Relaxed structures from a DFT study of these cases:
- the reaction YCl3* + THF(g) → YCl3(THF)* at a top Y atom (originally bonded to 5 O) on bare bixbyite Y2O3(111)
- the reaction YCl3(THF)* + 3 H* (on O) → Y vacancy holding 3 H + YCl3(THF)(g) at a top Y atom (originally bonded to 5 O) on bare bixbyite Y2O3(111)
- the reaction Y* + 3 HCl(g) + THF(g) → Y vacancy holding 3 H + YCl3(THF)(g) at a top Y atom (originally bonded to 5 O) on bare bixbyite Y2O3(111)
- the etch reaction 1/2 Y2O3(s) + 3 HCl(g) + THF(g) → YCl3(THF)(g) + 1.5 H2O(g) of bulk Y2O3 (Ia-3)
- a top Y atom (originally bonded to 5 O) carrying 3 Cl (the surface has 3 H on its O atoms) on bare bixbyite Y2O3(111)
- a top Y atom (originally bonded to 5 O) carrying 3 Cl and 1 THF (the surface has 3 H on its O atoms) on bare bixbyite Y2O3(111)

They can include metastable forms and reference structures, such as a clean host or a free molecule. Learned potentials proposed many of the starting structures, and made any amorphous part.

A slab (C4Cl3H11O73Y48), relaxed in r2SCAN+rVV10 with the first 40 atoms held:
139
Lattice="14.9658 0 0 -7.4829 12.9608 0 0 0 27.5" pbc="T T F"
O -0.028 6.558 6
O -1.793 9.699 6
O 1.81 9.658 6
O 3.585 6.307 6.317
O -3.818 6.697 6.316
O 0.222 12.912 6.317
O 9.199 3.11 6.449
O 7.665 6.412 6.45
O 10.955 0.029 6.457
O 5.573 3.434 6.451
O 2.027 3.454 6.459
O 9.457 9.473 6.458
Y -0.003 8.639 6.75
Y 7.278 2.026 6.811
Y 9.565 5.29 6.811
Y 5.596 5.64 6.811
Y -1.866 5.791 6.893
Y 3.394 8.45 6.894
Y -1.538 11.675 6.894
Y 11.103 2.109 7.04
Y 3.754 2.286 7.041
Y 1.62 5.534 7.039
Y 7.582 8.562 7.041
Y -3.504 8.785 7.039
Y 1.873 11.597 7.039
Y 0.318 2.337 7.259
Y -5.621 11.512 7.259
Y 5.294 12.068 7.259
O 1.976 0.774 7.368
O 13.301 1.325 7.368
O 7.161 10.857 7.368
O 5.379 0.816 7.641
O 11.563 4.25 7.64
O 5.496 7.889 7.642
O -0.355 4.382 7.806
O 3.86 10.463 7.805
O -3.515 11.071 7.805
O -1.696 7.598 8.076
O 1.743 7.694 8.076
O -0.058 10.624 8.076
O 5.636 5.282 8.944
O 7.615 2.299 9.012
O 9.22 5.339 9.003
O 3.633 2.457 9.209
O 7.811 8.556 9.214
O 10.941 1.993 9.262
O 2.005 5.105 9.329
O 0.259 2.07 9.434
O -4.051 8.634 9.36
O -5.814 11.675 9.44
O 2.029 12.139 9.374
O 5.508 12.15 9.446
Y 5.587 1.3 9.83
Y 11.156 4.278 9.752
Y 5.781 7.473 9.828
Y 2.124 0.889 9.883
Y 13.113 1.386 9.859
Y 7.342 4.38 9.896
Y 7.197 10.645 9.856
Y 0.035 4.282 10.019
Y -3.749 10.78 10.014
Y 3.729 10.781 10.023
Y 3.919 4.462 10.196
Y 1.832 7.234 10.215
Y 9.388 7.276 10.238
Y -2.059 7.741 10.216
Y 0.249 10.875 10.241
Y 9.104 1.089 10.257
O -0.247 6.42 10.609
O 1.975 9.463 10.583
O -1.738 9.93 10.625
O 4.029 0 10.707
O 12.945 3.488 10.683
O 5.444 9.463 10.682
O 7.162 0.028 10.854
O -3.579 6.218 10.851
O 3.932 6.683 10.857
O 5.796 3.218 11.022
O 7.313 6.347 11.021
Cl 9.311 3.848 11.727
O 13.206 0.938 11.999
O 1.647 1.1 12.038
O 7.598 10.872 11.988
O 0.26 4.057 12.219
O -4.053 10.526 12.164
O 3.641 11.096 12.226
O 3.413 4.248 12.273
O 9.508 0.852 12.394
O 9.465 7.619 12.395
O 1.632 7.392 12.522
O -1.761 7.782 12.564
O 0.223 10.631 12.621
Y 2.162 9.534 12.803
Y -1.751 3.099 12.943
Y -0.166 6.149 12.857
Y -2.013 9.992 12.885
Y 5.604 9.912 12.989
Y -4.003 12.826 13.008
Y 3.632 6.393 13.118
Y -3.56 6.688 13.116
Y -0.082 12.845 13.096
Y 5.417 3.281 13.198
Y 7.51 6.64 13.202
Y 7.519 12.803 13.153
Y 11.565 0.048 13.253
Y 1.93 3.003 13.275
Y 9.171 9.791 13.306
O -2.07 5.169 13.567
O 5.675 5.457 13.597
O 3.991 8.511 13.55
O -2.026 12.074 13.585
O 7.216 2.051 13.727
O 3.804 1.943 13.784
O 7.242 8.635 13.753
O 11.487 2.162 13.996
Y 9.355 2.432 14.023
O 5.744 11.85 14.024
O -5.691 11.867 14.054
O -0.054 2.031 14.262
O -3.743 8.772 14.34
O 1.81 5.205 14.361
Cl 9.392 5.272 14.746
Cl 1.903 12.419 15.101
H -0.278 1.951 15.193
H 1.728 5.316 15.312
H -3.648 8.803 15.296
O 9.103 2.415 16.366
H 7.425 1.225 16.598
H 10.979 1.619 16.681
H 7.175 2.97 16.85
C 7.845 2.132 17.039
C 10.22 2.147 17.257
H 10.617 3.111 17.59
H 9.568 0.291 18.119
C 9.622 1.346 18.396
C 8.218 1.943 18.498
H 7.512 1.296 19.017
H 8.249 2.906 19.014
H 10.2 1.441 19.314

A slab (C4Cl3H11O73Y48), relaxed in r2SCAN+rVV10 with the first 40 atoms held:
139
Lattice="14.9658 0 0 -7.4829 12.9608 0 0 0 27.5" pbc="T T F"
O -0.028 6.558 6
O -1.793 9.699 6
O 1.81 9.658 6
O 3.585 6.307 6.317
O -3.818 6.697 6.316
O 0.222 12.912 6.317
O 9.199 3.11 6.449
O 7.665 6.412 6.45
O 10.955 0.029 6.457
O 5.573 3.434 6.451
O 2.027 3.454 6.459
O 9.457 9.473 6.458
Y -0.003 8.639 6.75
Y 7.278 2.026 6.811
Y 9.565 5.29 6.811
Y 5.596 5.64 6.811
Y -1.866 5.791 6.893
Y 3.394 8.45 6.894
Y -1.538 11.675 6.894
Y 11.103 2.109 7.04
Y 3.754 2.286 7.041
Y 1.62 5.534 7.039
Y 7.582 8.562 7.041
Y -3.504 8.785 7.039
Y 1.873 11.597 7.039
Y 0.318 2.337 7.259
Y -5.621 11.512 7.259
Y 5.294 12.068 7.259
O 1.976 0.774 7.368
O 13.301 1.325 7.368
O 7.161 10.857 7.368
O 5.379 0.816 7.641
O 11.563 4.25 7.64
O 5.496 7.889 7.642
O -0.355 4.382 7.806
O 3.86 10.463 7.805
O -3.515 11.071 7.805
O -1.696 7.598 8.076
O 1.743 7.694 8.076
O -0.058 10.624 8.076
O 5.636 5.282 8.944
O 7.614 2.299 9.012
O 9.221 5.34 9.003
O 3.633 2.457 9.21
O 7.811 8.556 9.215
O 10.941 1.992 9.262
O 2.005 5.105 9.33
O 0.259 2.07 9.434
O -4.051 8.634 9.36
O -5.813 11.674 9.44
O 2.029 12.139 9.374
O 5.508 12.15 9.446
Y 5.587 1.3 9.83
Y 11.155 4.278 9.752
Y 5.782 7.473 9.828
Y 2.124 0.889 9.884
Y 13.113 1.387 9.858
Y 7.343 4.38 9.898
Y 7.197 10.645 9.857
Y 0.035 4.282 10.018
Y -3.749 10.78 10.013
Y 3.729 10.781 10.024
Y 3.919 4.462 10.196
Y 1.832 7.233 10.214
Y 9.388 7.276 10.237
Y -2.059 7.741 10.216
Y 0.249 10.875 10.241
Y 9.104 1.088 10.257
O -0.247 6.42 10.609
O 1.975 9.463 10.582
O -1.738 9.931 10.627
O 4.029 0.001 10.708
O 12.945 3.489 10.682
O 5.444 9.464 10.683
O 7.162 0.027 10.853
O -3.578 6.219 10.851
O 3.932 6.684 10.856
O 5.795 3.218 11.022
O 7.313 6.347 11.021
Cl 9.311 3.845 11.728
O 13.207 0.939 11.999
O 1.647 1.1 12.038
O 7.597 10.874 11.989
O 0.26 4.058 12.219
O -4.054 10.526 12.164
O 3.639 11.097 12.228
O 3.412 4.25 12.272
O 9.507 0.85 12.392
O 9.464 7.619 12.395
O 1.633 7.39 12.521
O -1.76 7.782 12.565
O 0.226 10.632 12.626
Y 2.163 9.531 12.801
Y -1.751 3.101 12.943
Y -0.167 6.15 12.856
Y -2.014 9.992 12.886
Y 5.604 9.912 12.99
Y -4.003 12.827 13.007
Y 3.633 6.392 13.118
Y -3.56 6.689 13.116
Y -0.082 12.847 13.095
Y 5.418 3.281 13.198
Y 7.511 6.641 13.202
Y 7.518 12.804 13.153
Y 11.565 0.049 13.255
Y 1.929 3.005 13.276
Y 9.171 9.793 13.307
O -2.07 5.17 13.567
O 5.676 5.458 13.598
O 3.992 8.51 13.55
O -2.026 12.074 13.585
O 7.214 2.052 13.724
O 3.804 1.944 13.784
O 7.242 8.636 13.754
O 11.486 2.165 13.994
Y 9.354 2.429 14.026
O 5.743 11.851 14.024
O -5.691 11.867 14.054
O -0.053 2.032 14.262
O -3.742 8.774 14.339
O 1.812 5.204 14.362
Cl 9.395 5.276 14.745
Cl 1.898 12.463 15.114
H -0.274 1.953 15.195
H 1.729 5.315 15.314
H -3.646 8.805 15.295
O 9.082 2.448 16.369
H 7.408 1.254 16.614
H 10.957 1.656 16.709
H 7.148 3.003 16.828
C 7.821 2.172 17.039
C 10.194 2.194 17.271
H 10.589 3.163 17.591
H 9.531 0.352 18.154
C 9.588 1.41 18.418
C 8.186 2.013 18.504
H 7.475 1.381 19.034
H 8.219 2.988 18.997
H 10.161 1.515 19.339

A slab (C4Cl3H11O73Y48), relaxed in r2SCAN+rVV10 with the first 40 atoms held:
139
Lattice="14.9658 0 0 -7.4829 12.9608 0 0 0 27.5" pbc="T T F"
O -0.028 6.558 6
O -1.793 9.699 6
O 1.81 9.658 6
O 3.585 6.307 6.317
O -3.818 6.697 6.316
O 0.222 12.912 6.317
O 9.199 3.11 6.449
O 7.665 6.412 6.45
O 10.955 0.029 6.457
O 5.573 3.434 6.451
O 2.027 3.454 6.459
O 9.457 9.473 6.458
Y -0.003 8.639 6.75
Y 7.278 2.026 6.811
Y 9.565 5.29 6.811
Y 5.596 5.64 6.811
Y -1.866 5.791 6.893
Y 3.394 8.45 6.894
Y -1.538 11.675 6.894
Y 11.103 2.109 7.04
Y 3.754 2.286 7.041
Y 1.62 5.534 7.039
Y 7.582 8.562 7.041
Y -3.504 8.785 7.039
Y 1.873 11.597 7.039
Y 0.318 2.337 7.259
Y -5.621 11.512 7.259
Y 5.294 12.068 7.259
O 1.976 0.774 7.368
O 13.301 1.325 7.368
O 7.161 10.857 7.368
O 5.379 0.816 7.641
O 11.563 4.25 7.64
O 5.496 7.889 7.642
O -0.355 4.382 7.806
O 3.86 10.463 7.805
O -3.515 11.071 7.805
O -1.696 7.598 8.076
O 1.743 7.694 8.076
O -0.058 10.624 8.076
O 5.63 5.281 8.943
O 7.62 2.293 9.016
O 9.219 5.338 9.001
O 3.636 2.457 9.211
O 7.812 8.554 9.213
O 10.939 1.994 9.267
O 2.004 5.108 9.334
O 0.259 2.071 9.436
O -4.056 8.63 9.357
O -5.815 11.677 9.439
O 2.028 12.145 9.378
O 5.51 12.151 9.444
Y 11.161 4.279 9.748
Y 5.589 1.298 9.834
Y 5.78 7.473 9.827
Y 2.125 0.89 9.884
Y 13.113 1.384 9.862
Y 7.337 4.38 9.887
Y 7.197 10.645 9.854
Y 0.036 4.285 10.021
Y -3.754 10.777 10.011
Y 3.728 10.774 10.021
Y 3.915 4.464 10.2
Y 1.831 7.249 10.225
Y 9.386 7.273 10.237
Y -2.061 7.739 10.214
Y 0.246 10.87 10.243
Y 9.104 1.086 10.268
O -0.244 6.423 10.614
O 1.977 9.472 10.593
O -1.749 9.926 10.613
O 4.03 -0.001 10.708
O 12.945 3.488 10.688
O 5.449 9.461 10.676
O 7.167 0.033 10.869
O -3.58 6.217 10.851
O 3.929 6.685 10.86
O 5.802 3.216 11.027
O 7.31 6.343 11.019
Cl 9.308 3.87 11.71
O 13.2 0.938 12.005
O 1.65 1.102 12.039
O 7.6 10.874 11.987
O 0.258 4.057 12.224
O -4.057 10.527 12.162
O 3.664 11.102 12.206
O 3.415 4.248 12.278
O 9.498 0.859 12.433
O 9.462 7.611 12.398
O 1.627 7.412 12.538
O -1.766 7.779 12.563
O 0.192 10.619 12.577
Y 2.165 9.574 12.842
Y -1.749 3.096 12.949
Y -0.164 6.154 12.86
Y -2.015 9.989 12.874
Y 5.607 9.915 12.984
Y -4 12.824 13.009
Y 3.627 6.404 13.12
Y -3.56 6.688 13.116
Y -0.071 12.821 13.107
Y 5.419 3.278 13.201
Y 7.503 6.642 13.2
Y 7.521 12.803 13.154
Y 11.566 0.032 13.264
Y 1.931 3.004 13.278
Y 9.171 9.791 13.307
O 3.998 8.516 13.542
O -2.075 5.165 13.569
O 5.676 5.453 13.598
O -2.024 12.069 13.592
O 3.807 1.942 13.787
O 7.221 2.035 13.761
O 7.242 8.636 13.752
O 11.478 2.148 14.016
Y 9.357 2.489 13.981
O 5.751 11.849 14.03
O -5.689 11.866 14.054
O -0.054 2.031 14.266
O -3.75 8.767 14.34
O 1.807 5.207 14.362
Cl 9.378 5.264 14.763
Cl 1.964 11.916 14.954
H -0.275 1.949 15.198
H 1.725 5.321 15.312
H -3.65 8.805 15.295
H 7.113 1.935 16.299
O 9.148 2.13 16.285
H 11.068 1.489 16.578
C 7.919 1.986 17.031
C 10.221 1.789 17.194
H 0.353 12.812 17.257
H 7.799 2.871 17.665
C 8.132 0.719 17.844
H 10.482 2.691 17.756
H 2.586 12.679 17.831
C 9.656 0.688 18.099
H 7.55 0.73 18.764
H 9.899 0.89 19.142

A molecule (C4Cl3H8OY), relaxed in r2SCAN+rVV10:
17
C4Cl3H8OY
Y -2.299 0.38 1.555
Cl -2.088 -1.594 3.027
Cl -1.64 2.605 2.397
Cl -3.988 0.374 -0.246
O -0.445 0.004 0.318
C 0.041 1.011 -0.635
C 1.115 0.295 -1.43
C 1.678 -0.692 -0.407
C 0.428 -1.175 0.294
H -0.814 1.339 -1.227
H 0.43 1.845 -0.049
H 1.862 0.989 -1.812
H 0.675 -0.238 -2.274
H 2.338 -0.182 0.297
H 2.229 -1.513 -0.865
H -0.089 -1.955 -0.268
H 0.565 -1.495 1.325
